## Ga₂InP₃ (space group I-4m2)
r²SCAN results
lattice parameter a: 3.951 Å
c-axis lattice parameter: 16.89 Å
density: 4.373 g cm⁻³
average nearest-neighbor distance ⟨d_NN⟩: 2.401 Å
shortest Ga–neighbor distance in the first coordination shell: 2.376 Å
longest Ga bond length in the first coordination shell: 2.384 Å

## AlSr₂O₃H (space group I4mm), at 3 GPa
r²SCAN results
lattice parameter a: 3.728 Å
c-axis lattice parameter: 12.66 Å
density: 4.739 g cm⁻³
average nearest-neighbor distance ⟨d_NN⟩: 2.109 Å
shortest H–neighbor distance in the first coordination shell: 2.313 Å
longest H bond length in the first coordination shell: 2.771 Å

## Sr2MgBi2 (space group Cmc21)
r²SCAN results
lattice parameter a: 4.870 Å
lattice parameter b: 18.22 Å
c-axis lattice parameter: 8.106 Å
density: 5.703 g cm⁻³
average nearest-neighbor distance ⟨d_NN⟩: 3.118 Å

## InCdPS (space group R3m), uniaxial [0001] strain of -1.2%
r²SCAN results
lattice parameter a: 4.177 Å
c-axis lattice parameter: 20.22 Å
density: 4.731 g cm⁻³
average nearest-neighbor distance ⟨d_NN⟩: 2.530 Å
shortest P–neighbor distance in the first coordination shell: 2.531 Å
longest P bond length in the first coordination shell: 2.531 Å

## LaCu2InO4 (space group P-3m1), +3% biaxial strain in the (0001) plane
HSE06 results
lattice parameter a: 3.704 Å
c-axis lattice parameter: 11.21 Å
density: 5.546 g cm⁻³
average nearest-neighbor distance ⟨d_NN⟩: 1.949 Å
shortest Cu–neighbor distance in the first coordination shell: 1.811 Å
longest Cu bond length in the first coordination shell: 1.818 Å

## In₂IClBr₄ (space group P1)
r²SCAN+D3(BJ) results
lattice parameter a: 6.683 Å
lattice parameter b: 6.817 Å
c-axis lattice parameter: 6.860 Å
density: 4.553 g cm⁻³
average nearest-neighbor distance ⟨d_NN⟩: 2.665 Å

## AlHg₃La (space group I4mm)
r²SCAN results
lattice parameter a: 4.631 Å
c-axis lattice parameter: 11.25 Å
density: 10.56 g cm⁻³
average nearest-neighbor distance ⟨d_NN⟩: 2.776 Å
shortest La–neighbor distance in the first coordination shell: 3.478 Å
longest La bond length in the first coordination shell: 3.739 Å

## orthorhombic perovskite GaLaO₃, biaxial ε_∥ = -1.5%, (001) plane
r²SCAN results
lattice parameter a: 5.419 Å
lattice parameter b: 7.665 Å
c-axis lattice parameter: 5.586 Å
density: 7.346 g cm⁻³
average nearest-neighbor distance ⟨d_NN⟩: 2.053 Å
shortest Ga–neighbor distance in the first coordination shell: 1.959 Å
measured: GaLaO3 (perovskite, Pnma): a = 3.875 Å (on the paper's own axes); unstrained GaLaO3 (perovskite, Pnma): density 7.208 g/cm³ (from unit-cell volume)

## Zr₂Hf₄Mg₃ (space group P-1), at 1 GPa
r²SCAN results
lattice parameter a: 5.533 Å
lattice parameter b: 5.535 Å
c-axis lattice parameter: 7.877 Å
density: 7.918 g cm⁻³
average nearest-neighbor distance ⟨d_NN⟩: 3.078 Å
shortest Mg–neighbor distance in the first coordination shell: 3.183 Å

## NiCo₃AgNb (space group R3m)
r²SCAN results
lattice parameter a: 4.700 Å
c-axis lattice parameter: 11.99 Å
density: 9.469 g cm⁻³
average nearest-neighbor distance ⟨d_NN⟩: 2.485 Å
shortest Ni–neighbor distance in the first coordination shell: 2.408 Å
longest Ni bond length in the first coordination shell: 2.424 Å

## Y₂C electride, biaxial ε_∥ = -1.6%, (0001) plane
r²SCAN results
lattice parameter a: 3.560 Å
c-axis lattice parameter: 18.50 Å
density: 4.657 g cm⁻³
average nearest-neighbor distance ⟨d_NN⟩: 2.463 Å
shortest C–neighbor distance in the first coordination shell: 2.463 Å
longest C bond length in the first coordination shell: 2.463 Å
measured: unstrained Y2C (anti-CdCl2 type, R-3m): a = 3.617, c = 17.96 Å

## scheelite-type BaMoO4 (space group I41/a)
r²SCAN results
lattice parameter a: 5.616 Å
c-axis lattice parameter: 12.76 Å
density: 4.908 g cm⁻³
average nearest-neighbor distance ⟨d_NN⟩: 1.935 Å
shortest Mo–neighbor distance in the first coordination shell: 1.772 Å
longest Mo bond length in the first coordination shell: 1.772 Å
measured: a = 5.57, c = 12.786 Å (tetragonal), density 4.975 g/cm³ (298 K)